Calculated properties

Compound & Case & Functional & Remark & Isotropic part of the ²⁵Mg hyperfine tensor [MHz] & Axial component b of the ²⁵Mg hyperfine tensor (A$_∥$ = A$_{iso}$ + 2b) [MHz] \\
\hline
rock-salt MgO & $\mathrm{Hg_{Mg}}$, charge +1, spin 1/2, about D4h symmetry, nucleus: Mg with 6 O at 2.06 to 2.14 Å, 3.03 Å from the atom with the most spin, mean of 4 alike & HSE06 & the isotropic part lacks core polarization & 1.02 & 0.07 \\